Computed values

According to SevenNet-0 (machine-learned potential), BaIrPtS4O2 [C2, #5] has a formation energy of -0.72 eV per atom. At the r²SCAN level, the (11-20) surface of Nb3WC4 [R-3m] (6.3 Å film) (remark: doubtful) shows a density of states within about 0.2 eV of the Fermi level of 0.488 states/eV per atom. According to HSE, lutetium at a substitutional site (Lu_{Ag}) (site 2 of 2) in 4H-Ag (1 out of 36) (remark: doubtful) has a density of states within about 0.4 eV of the Fermi level of 0.227 states/eV per atom. At the GGA-PBEsol level, Sn3P2Se6 [P-3, #147] shows a shear modulus (Hill average) of 9.80 GPa, a Young's modulus (Hill average) of 27.06 GPa, an elastic constant C11 of 49.81 GPa, an elastic constant C12 of 33.78 GPa, an elastic constant C13 of 27.91 GPa and an elastic constant C33 of 61.41 GPa. At the HSE level, AgIn5Sb [I4mm, #107] shows a calculated band gap of 0.00 eV. According to rSCAN, Hf substituting for Ca in CaMg2Au2 [I4/mmm] (1 in 5) has a density of states within about 0.4 eV of the Fermi level of 0.445 states/eV per atom. At the r²SCAN level, Bi substituting for Sb (site 2 of 4) in Ga5Al2P3Sb4 [Cm] (1 in 12) shows a lattice constant a of 7.183 Å, a lattice constant b of 4.147 Å, a lattice constant c of 23.86 Å, a mean distance from the doped site to its 4 nearest neighbours of 2.663 Å and a change in volume per atom of 0.446 %. At the HSE level, a neutral Al-on-P antisite (site 2 of 2) in Al5P3Sb2 [Imm2] (50-atom cell, from the pure elements) (remark: doubtful: it includes the strain energy of another functional's geometry) shows a formation energy of 4.19 eV.